DFT results

r2SCAN+SOC gives Sc3Pt2Ga (space group P4/mmm) a formation energy of -1.10 eV per atom. PET-OMAD-S (machine-learned potential) predicts that HfNbTi2C4 (space group Pmm2) has a formation energy of -0.88 eV per atom. PBEsol predicts that BaZnInGa₂ (space group #44) has a formation energy of -0.41 eV per atom. r2SCAN-L gives Ag₃As (space group #59) a formation energy of 0.09 eV per atom.